Computed values

Compound; Case; Functional; qB(reacting Ga, TS) [e]; qB(reacting C, TS) [e]
GaN(10-10) surface terminated by one NH2 per top-layer Ga and one H per top-layer N; reaction N-H* + GaMe3 → N-GaMe2* + CH4 (first ligand exchange), surface supercell of 0.99 nm²; r2SCAN+rVV10; 1.45; -0.46